a free-standing (112) film of 8 cation layers cut from tetragonal (P42/nmc) HfO2, indexed on a 3.6 × 3.6 × 5.2 Å cell, with 3 HCl taken up on each face per 36 Å² cell by PBEsol on r²SCAN+rVV10 geometries (remark: not checked against measurements; it may have no barrier to the lower form; only metastable) => E_surf (mean of both faces, relative to the crystal and free HCl at 0 K) -0.27 J m-2, energy with respect to the bulk monoclinic (P21/c) phase and isolated HCl at 0 K 57.8 meV per cation, E_ads per HCl on the clean slab (negative if exothermic) -1.494 eV
InGaZnO4 (amorphous, quench rate = 270 K/ps), Ga atom (neighbours O at 1.84, 1.91 and 1.96 Å; H at 1.56 Å; nearest metal Zn at 3.02 Å; 1.56 Å from the defect) at interstitial H (charge -1; as H on metal; nearest metals Ga at 1.6 Å, Zn at 2.5 Å, Zn at 2.8 Å, Ga at 3.1 Å and Ga at 3.2 Å) by r2SCAN (remark: not checked against measurements; a learned potential made the glass; usually not the lowest form at this charge; without the cell's charged background, about 0.2 eV higher per unit of positive charge; with the core hole its sign may differ) => initial-state Ga 1s core-level shift (CLS) from the mean Ga binding energy in the defect-free film -0.42 eV, ΔE_B(Ga 1s, initial state) with respect to the same site in the defect-free cell -0.38 eV
a-SiO2 with a surface OH coverage of 4.1 per nm², reaction O-[C4H12NSi]* + AlMe2(OiPr) → O-AlMe(OiPr)* + [C4H12NSi]Me (AlMe2(OiPr) = isopropoxodimethylaluminium) at a full inhibitor layer of bis(dimethylamino)dimethylsilane (bound by SiMe2(NMe2)2 + H* → SiC4H12N* + C2H7N; 2.1 per nm²), less one molecule per cell,, 1.45 nm² cell by HSE06-D3(BJ)//r²SCAN+rVV10 (remark: not checked against measurements; one patch of a glass that a learned potential made; the reference layer relaxed to a lower form; the slab has a lower form) => transition-state energy referenced to the reactants at infinite separation 0.69 eV, activation barrier relative to the adsorbed state 2.29 eV, final-state energy with products adsorbed, relative to reactants at infinite separation -1.39 eV, ΔE_r for non-interacting reactants going to non-interacting products -0.77 eV
gas-phase reaction Ru(dmbd)(CO)2 + Si(OH)(NH2)3 → RuH(OSi(NH2)3)(dmbd)(CO)2, second reactant: a molecular model of a silanol on nitride; surface modeled: silicon nitride; dmbd: 2,3-dimethylbutadiene by transition-state theory with Eckart tunneling on ωB97M-V//ωB97X-D3(BJ) (remark: not checked against measurements; part of the path wasn't followed, so the barrier may be higher) => log10 of the fraction of collisions leading to reaction at 100 °C (high-pressure limit) -17.4, log10 of the fraction of collisions leading to reaction at 200 °C (high-pressure limit) -15.3, log10 of the fraction of collisions leading to reaction at 300 °C (high-pressure limit) -14.0, log10 of the fraction of collisions leading to reaction at 400 °C (high-pressure limit) -13.0
*CH2CH + *O → *C2H2 + *OH on Mo(111) by RPBE//rev-vdW-DF2 => transition-state energy relative to the separately adsorbed reactants 0.92 eV
bare Ru(0001), ordered monolayer of the thiol C6H6S (R-SH → RS* + ½ H2, R = phenyl), 3.17 molecules per nm², 1 per cell by rev-vdW-DF2 (remark: this kind of calculation missed its lab check) => film thickness from the topmost atom of the uncoated substrate to the topmost atom of the monolayer, ignoring hydrogen 3.8 Å
c-Si, Cd at an interstitial site (Cd_i), net spin 0 μB at charge +2 and 1 μB at charge +1 by r2SCAN (remark: one charge is never the lowest (negative U); this method missed its lab check) => (2+/+) defect level above the top of the valence band 0.28 eV, (2+/+) defect level below the bottom of the conduction band 0.49 eV
additional O atom in a-TiSi, in one cell, at the most stable site, with nearby atoms Ti 1.92, Ti 1.97, Ti 2.04, Ti 2.05 Å away by r2SCAN (remark: a most stable site has a host atom moved to another place, and a lower one may have been missed; a learned potential made the glass) => q_Bader(O) -1.34 e, approximate partial volume of O 5.9 Å^3, greatest distance moved by a host atom (one of the silicon atoms) 1.69 Å